Computed values

When Sc6Co3AsP2 in C2 (at 5 GPa) is calculated with BEEF-vdW, the computed band gap is 0.00 eV.

When Co3CuSe4S4 in C2/m is calculated with DFT (LDA), the computed band gap is 0.00 eV.

We ran HSE12s on Fr3RbNa2BiAs in P3m1, #156 (in the unit cell of Cs3RbNa2BiAs) and found that its computed band gap is 0.34 eV.

We ran DFT (r2SCAN) on Fe4Co2PdNi in Amm2 (remark: doubtful: it relaxed to a cell whose proportions differ from the given one's by over 8%) and found that its computed band gap is 0.00 eV.

When Sc5AgSe8 in I-4, #82 is calculated with hybrid DFT (HSE06), the computed band gap is 1.51 eV.

We ran hybrid DFT (HSE06) on PtIrNi in P3m1, #156 (in the unit cell of PtCoNi) and found that its computed band gap is 0.00 eV.

When rock-salt cesium fluoride in Fm-3m, #225 is calculated with PBE0, the computed band gap is 8.12 eV. Experimentally, it has a band gap of 9.8 eV (NaCl structure).

We ran hybrid DFT (HSE06) on SrBi2O6 in P-31m (+3% uniaxial strain along [11-20]) and found that its computed band gap is 2.54 eV. As measured, unstrained SrBi2O6 (P-31m) has an optical gap of 2.0 eV (diffuse reflectance).

We ran optPBE-vdW on Ta3RhFe2Al3 in P-62m, #189 (in the unit cell of Hf3RhFe2Al3) and found that its computed band gap is 0.00 eV.

When C18H18Br2N2O2 in P-1, #2 (under an applied pressure of 1 GPa) is calculated with HSE06+D3(BJ), the computed band gap is 4.37 eV.

We ran HSE06+D3 on ordered TiBr2.5Cl0.5 in Amm2, #38 and found that its computed band gap is 1.65 eV.

We ran DFT (PBEsol) on Nb4Ni3 in P6/mmm, #191 (in the unit cell of Nb4Au3) and found that its computed band gap is 0.00 eV.

When MnPdNi4 in F-43m, #216 (tetrahedral magnetic structure) is calculated with hybrid DFT (HSE06), the computed band gap is 0.00 eV.

When C3Cl3N3 in C2/c, #15 is calculated with HSE06+D3, the computed band gap is 5.36 eV.

When Bi2YS4I in C2/m, #12 is calculated with RS-DDH, the computed band gap is 1.85 eV.

When Fe4CoNi3B4 in Amm2, #38 is calculated with PBEsol+DMFT, the computed band gap is 0.00 eV.

When Sn3Bi2Se3Te3 in C2/m, #12 is calculated with OFR2, the computed band gap is 0.00 eV.

We ran BEEF-vdW on La4PdCuZn2 in P-6m2, #187 and found that its computed band gap is 0.00 eV.

When VTi2Si2C5 in P3m1, #156 ((11-20)-plane biaxial strain: +3%, cell clamped out of plane) is calculated with AM05, the computed band gap is 0.00 eV.

When BiGaWO6 in P312, #149 is calculated with hybrid DFT (HSE06) (remark: doubtful: two programs disagree under PBEsol), the computed band gap is 2.67 eV.

We ran hybrid DFT (HSE06) on HgZn3S2Se2 in R3m, #160 (-1% (0001) biaxial strain) and found that its computed band gap is 1.11 eV.

We ran DFT (PBEsol) on BaAg2P2 in I4/mmm and found that its computed band gap is 0.00 eV.

We ran vdW-DF3-opt1 on BaSr3La2O6 in C2, #5 and found that its computed band gap is 0.00 eV.

We ran SCAN on Ag4WO5 in I4/m, #87 and found that its computed band gap is 0.00 eV.